Simulation summary

According to HSE06 on r²SCAN geometries, an O atom (bonded to 2 In and 2 Zn; 3.65 Å from the defect) at an O vacancy with one H 3.8 Å away (charge -1; as H on metal; the missing O was bonded to 1 Ga and 2 Zn; the metals nearest to the vacant site are In at 1.6 Å, In at 1.8 Å, Zn at 1.9 Å, Zn at 3.5 Å and In at 3.6 Å) in amorphous oxide with a metal composition of In:Ga:Zn = 5:1:3 (remark: such values missed their lab check; a learned potential made the glass; it may ionize in a larger cell; metals trap two of the electrons, and in HSE06 such forms are almost never as stable as charge +1) has a ¹⁷O C_Q of 0.92 MHz.
According to r2SCAN, an O atom (bonded to 4 Zn; 2.66 Å from the defect) at interstitial H (charge -1; as H on metal; nearest metals Zn at 1.6 Å, Zn at 1.7 Å, Zn at 2.3 Å, Zn at 2.5 Å and Ga at 2.9 Å) in amorphous Ga-Zn oxide (Ga:Zn = 1:2) (remark: such values missed their lab check; a learned potential made the glass; usually not the lowest form at this charge) has a ¹⁷O C_Q of 3.20 MHz and an electric field gradient asymmetry parameter of 0.75.
According to HSE06 on r²SCAN geometries, an O atom (bonded to 1 Ga and 3 Zn; 3.29 Å from the defect) at interstitial H (charge +1; as a hydroxyl; nearest metals Ga at 2.2 Å, Zn at 2.3 Å, Zn at 2.3 Å, Zn at 2.7 Å and Zn at 2.8 Å) in amorphous oxide with a metal composition of In:Ga:Zn = 1:3:6 (remark: such values missed their lab check; a learned potential made the glass; includes a lasting rearrangement of the glass) has a ¹⁷O C_Q of 5.82 MHz.
At the HSE06 on r²SCAN geometries level, an O atom (bonded to 2 In, 1 Ga and 1 Zn; 3.44 Å from the defect) at interstitial H (charge -1; as H on metal; nearest metals In at 1.8 Å, Zn at 2.0 Å, In at 2.6 Å, Ga at 3.0 Å and Ga at 3.2 Å) in amorphous oxide with a metal composition of In:Ga:Zn = 4:1:1 (remark: such values missed their lab check; a learned potential made the glass; usually not the lowest form at this charge) shows a ¹⁷O C_Q of 3.76 MHz.
According to LAK on r²SCAN geometries, an O atom (bonded to 2 Ga and 1 Zn; 2.78 Å from the defect) at an O vacancy holding one H (charge +1; as H on metal; the missing O was bonded to 3 Ga; nearest metals Ga at 1.8 Å, Ga at 1.9 Å, Ga at 2.9 Å, Ga at 3.5 Å and Zn at 3.5 Å) in amorphous Ga-Zn-O with Ga:Zn = 2:1 (remark: such values missed their lab check; a learned potential made the glass) has a ¹⁷O C_Q of 4.68 MHz.
According to r2SCAN, an O atom (bonded to 1 In and 4 Zn; 3.70 Å from the defect) at interstitial H (charge +1; as a hydroxyl; nearest metals Zn at 2.4 Å, Zn at 2.5 Å, Zn at 2.6 Å, Ga at 2.9 Å and Zn at 3.2 Å) in amorphous In-Ga-Zn oxide (In:Ga:Zn = 2:1:3) (remark: such values missed their lab check; a learned potential made the glass; includes a lasting rearrangement of the glass; the sign means little, as η is near 1) has a ¹⁷O C_Q of 1.12 MHz and an electric field gradient asymmetry parameter of 0.91.
At the LAK on r²SCAN geometries level, an O atom (bonded to 3 In and 1 Ga; to 2 In and 1 Ga without the defect; 3.40 Å from the defect) at an O vacancy (charge +2; the missing O was bonded to 1 In and 2 Ga; nearest metals In at 2.0 Å, Ga at 2.3 Å, Ga at 2.5 Å, Ga at 3.5 Å and Ga at 3.7 Å) in amorphous In-Ga-Zn oxide (In:Ga:Zn = 2:3:1) (remark: such values missed their lab check; a learned potential made the glass; includes a lasting rearrangement of the glass) shows a ¹⁷O C_Q of -2.64 MHz.
According to r2SCAN, an O atom (bonded to 1 In, 2 Ga and 1 Zn at 1.89 to 2.27 Å) in amorphous oxide with a metal composition of In:Ga:Zn = 1:4:1 (defect-free, melt-quenched sample 5) (remark: such values missed their lab check; a learned potential made the glass) has a ¹⁷O C_Q of -1.73 MHz and an electric field gradient asymmetry parameter of 0.85.
According to HSE06 on r²SCAN geometries, an O atom (bonded to 1 In, 1 Ga and 1 Zn at 1.83 to 2.14 Å) in a-InGaZnO4 (cooling rate 3 K/ps) (defect-free, melt-quenched sample 6) (remark: such values missed their lab check; a learned potential made the glass) has a ¹⁷O C_Q of 4.27 MHz.
At the r2SCAN level, an O atom (bonded to 1 In and 2 Ga; 3.78 Å from the defect) at an O vacancy (charge +2; the missing O was bonded to 3 Ga; nearest metals Ga at 2.2 Å, Ga at 2.2 Å, Ga at 2.8 Å, Ga at 2.9 Å and Ga at 3.5 Å) in amorphous In-Ga-O with In:Ga = 1:1 (remark: such values missed their lab check; a learned potential made the glass) shows a ¹⁷O C_Q of 4.73 MHz and an electric field gradient asymmetry parameter of 0.45.
According to r2SCAN, an O atom (bonded to 1 In and 2 Zn; to 1 In and 3 Zn without the defect; 2.69 Å from the defect) at an O vacancy holding one H (charge +1; as H on metal; the missing O was bonded to 2 In and 1 Ga; nearest metals Ga at 1.8 Å, In at 2.5 Å, In at 2.5 Å, Zn at 3.2 Å and In at 3.6 Å) in amorphous In-Ga-Zn oxide (In:Ga:Zn = 5:1:6) (remark: such values missed their lab check; a learned potential made the glass) has a ¹⁷O C_Q of 4.55 MHz and an electric field gradient asymmetry parameter of 0.88.
According to HSE06 on r²SCAN geometries, an O atom (bonded to 3 Ga at 1.86 to 1.93 Å) (the higher in coupling of 2 such) in Ga2O3 in the amorphous phase (defect-free, melt-quenched sample 6) (remark: such values missed their lab check; a learned potential made the glass) has a ¹⁷O C_Q of 6.78 MHz.
At the HSE06 on r²SCAN geometries level, an O atom (bonded to 4 Zn; 2.38 Å from the defect) at interstitial H (charge -1; as a hydroxyl; nearest metals Zn at 2.2 Å, Zn at 2.4 Å, Zn at 2.4 Å, Zn at 2.4 Å and Zn at 2.8 Å) in amorphous Ga-Zn-O with Ga:Zn = 1:5 (remark: such values missed their lab check; a learned potential made the glass; it may ionize in a larger cell; metals trap two of the electrons, and in HSE06 such forms are almost never as stable as charge +1; includes a lasting rearrangement of the glass; the sign means little, as η is near 1) shows a ¹⁷O C_Q of -1.30 MHz.
At the r2SCAN level, an O atom (bonded to 1 Ga and 3 Zn at 1.93 to 2.07 Å) in amorphous oxide with a metal composition of In:Ga:Zn = 1:1:4 (defect-free, melt-quenched sample 6) (remark: such values missed their lab check; a learned potential made the glass) shows a ¹⁷O C_Q of 1.67 MHz and an electric field gradient asymmetry parameter of 0.58.
At the r2SCAN level, an O atom (bonded to 4 Zn at 1.90 to 2.05 Å) in amorphous In-Zn-O with In:Zn = 1:3 (defect-free, melt-quenched sample 5) (remark: such values missed their lab check; a learned potential made the glass) shows a ¹⁷O C_Q of -1.47 MHz and an electric field gradient asymmetry parameter of 0.21.
According to HSE06 on r²SCAN geometries, an O atom (bonded to 2 In and 1 Ga; 3.08 Å from the defect) at interstitial H (charge -1; as a hydroxyl; nearest metals Ga at 2.4 Å, In at 2.6 Å, Ga at 2.8 Å, In at 3.0 Å and In at 3.1 Å) in amorphous In-Ga oxide (In:Ga = 2:1) (remark: such values missed their lab check; a learned potential made the glass; metals trap two of the electrons, and in HSE06 such forms are almost never as stable as charge +1) has a ¹⁷O C_Q of 5.93 MHz.